DFT results

* (211)-oriented Zn4PS2Cl surface in I-42m, tetragonal: r²SCAN surface energy σ 0.57 J m-2
* CsZr8W44Bi8 in P4/mmm, tetragonal: r²SCAN+rVV10 average surface energy γ_avg of the Wulff particle 0.54 J m-2, Wulff area fraction of the main facet family 85 %, Wulff shape flatness 10.83, crystal elongation from the Wulff construction 1, sphericity of the Wulff shape 0.42
* SiOS3 in P3_1, trigonal: r²SCAN+rVV10 formation energy per atom -0.98 eV per atom
* LiMg3IrPtGa2 in P-3m1, no spin: r²SCAN+rVV10 formation energy per atom -0.53 eV per atom